CuGd₃O₆ (space group P1̄); r²SCAN+U; calculated Kane energy of the transition across the least direct gap 0.01 eV; calculated height of the onset of absorption above the band gap 0.41 eV; birefringence at 589 nm 0.688; refractive index at 589 nm 2.46
ZrCu₂Sr₂S₅ (space group C2/m); r2SCAN; calculated Kane energy of the transition across the least direct gap 0.02 eV
stannite-type InZn₂CuSe₄; r²SCAN+rVV10; calculated Kane energy of the transition across the least direct gap 4.82 eV
V₃Cu₅KO₁₃ (space group P1̄); r²SCAN+U; calculated Kane energy of the transition across the least direct gap 0.00 eV; calculated height of the onset of absorption above the band gap 0.17 eV; birefringence at 589 nm 0.092; refractive index at 589 nm 2.63
TaTiO₄ (space group I4₁md); r²SCAN+U; calculated Kane energy of the transition across the least direct gap 0.00 eV; calculated height of the onset of absorption above the band gap 0.68 eV; birefringence at 589 nm 0.590; refractive index at 589 nm 2.65
chalcopyrite ZnGeP₂; r2SCAN; calculated Kane energy of the transition across the least direct gap 0.00 eV
ScAl(BO3)2 (space group R-3); r2SCAN; calculated Kane energy of the transition across the least direct gap 0.03 eV
monoclinic double perovskite NbYSr₂O₆; r2SCAN; calculated Kane energy of the transition across the least direct gap 0.00 eV
Cu2CdSiTe2S2 (space group C2), gap: HSE06, wavelength: 589, thickness: 500; r2SCAN; calculated Kane energy of the transition across the least direct gap 1.57 eV
InBa₂SbTe₅ (space group Pnma); r²SCAN+rVV10; calculated Kane energy of the transition across the least direct gap 0.68 eV
chalcopyrite InLiSe₂; r2SCAN; calculated Kane energy of the transition across the least direct gap 2.67 eV
GeSi3 (space group I-42d); r2SCAN; calculated Kane energy of the transition across the least direct gap 0.00 eV
BaAg2GeS4 (space group I-42m); r2SCAN; calculated Kane energy of the transition across the least direct gap 0.00 eV
ordered Mg₀.₇₅Cd₀.₂₅Se (space group P4̄3m); r²SCAN+rVV10; calculated Kane energy of the transition across the least direct gap 11.21 eV
InSbSe (space group Pm); r²SCAN+rVV10; calculated Kane energy of the transition across the least direct gap 0.24 eV
MgZn3S4 (space group P-43m); r2SCAN; calculated Kane energy of the transition across the least direct gap 10.61 eV